Calculated properties

Task: estimate the ωB97M-V/C-PCM//B3LYP-D4 result for the aqueous cleavage of the Si-Si bond of SiH3-SiH3 (a cluster model of silicon) by water (helped by F⁻) (direct mechanism with no adduct intermediate, 3 additional explicit waters, etchant concentration 1 mol/L) (remark: this method missed its lab check; rough, as its top isn't a saddle).
Answer: overall free-energy barrier ΔG‡ (25 °C, largest climb from the reactants or any earlier minimum) 98.1 kJ/mol and log10 of the reaction rate per bond in 1/s from the Eyring equation at 25 °C with 1 M etchant -4.4

Q: What does B2GP-PLYP-D3(BJ)//ωB97X-D3(BJ) give for the gas-phase dissociative electron attachment e⁻ + TaCl4(OiPr) → TaCl3(OiPr) + Cl⁻ (remark: not checked against measurements)?
A: The thermochemical threshold at 0 K is 0.53 eV.

Task: estimate the ωB97X-D3(BJ) result for gaseous GaHCl (name: chlorohydridogallium).
Answer: energy of zero-point vibrations 0.171 eV

Task: estimate the PBEsol result for Cu4La3P4O2 (space group I4/mmm, No. 139) (cell and coordinates from the r²SCAN meta-GGA).
Answer: v_F (Fermi-surface average) 4.72 ×10⁵ m/s

Task: estimate the ωB97M-V/C-PCM//B3LYP-D4 result for the aqueous cleavage of the B-O bond of B(OH)2-OPO(OH)2 (a cluster model of borophosphosilicate glass) by water (associative mechanism, in pure water, 3 extra water molecules treated explicitly) (remark: this method missed its lab check; in ωB97M-V/SMD it lies below a neighboring minimum, so is no barrier from that side).
Answer: ΔG(separated reactants → TS2) at 25 °C (H transfer) 5.5 kJ/mol

Q: What does r2SCAN on r2SCAN+rVV10 geometries give for substitutional cerium at the Hf site in the 180° polarization domain wall lying on (100) in Pca2_1 HfO2 (tetragonal mode in phase across the wall, in-register polar layers, 0 charge state, defect position (0, 0, 0) in nonpolar parent cell units, one defect every 51 Å² of wall) (remark: not checked against measurements; the fixed cell favours places midway through a step)?
A: The binding energy of the defect to the domain wall, positive for attraction is 0.102 eV.

Q: What does ωB97M-V//PBE0-D3(BJ) give for the gas-phase reaction Ga(tBu)3 + H2O → Ga(tBu)2(OH) + isobutane (remark: not checked against measurements; the barrier from the reactants' complex may be much higher)?
A: The one-step activation enthalpy at 298 K relative to the separated reactants is 39.5 kJ/mol, the single-step Gibbs energy of the transition state relative to separated reactants at 298 K and 1 bar is 86 kJ/mol, the single-step Gibbs energy of the transition state relative to separated reactants at 500 K and 1 bar is 117 kJ/mol and the single-step Gibbs energy of the transition state relative to separated reactants at 700 K and 1 bar is 148 kJ/mol.

Task: estimate the PBEsol+SOC + Boltzmann transport result for C49 HfSi2(001) with a flat, clean surface (primitive surface cell) (remark: the same calculation in r2SCAN missed its lab check on pure metals).
Answer: 1 − p, with p the Fuchs specularity parameter (0 for specular reflection) 0.286, resistivity increase due to surface scattering times film thickness, per surface, for thick films, averaged over the direction of current flow 18.17 μΩ cm nm, one surface's contribution to (ρ − ρ_0)d in a thick film with current along [100] 20.94 μΩ cm nm, one surface's contribution to (ρ − ρ_0)d in a thick film with current along [010] 15.36 μΩ cm nm, complement of the specularity parameter, 1 - p, before structural relaxation (0 for specular scattering) 0.277 and Δρ·d per surface, thick-film limit, p = 0 63.52 μΩ cm nm